Computed values

amorphous mixed oxide of indium, gallium and zinc in the atomic proportions 1:3:2, O atom (bonded to 1 In, 1 Ga and 2 Zn at 1.86 to 2.22 Å), non-defective cell, melt-quench realization 7 by LAK on r2SCAN geometries (remark: such values missed their lab check; a learned potential made the glass) -> quadrupole coupling C_Q of ¹⁷O -3.25 MHz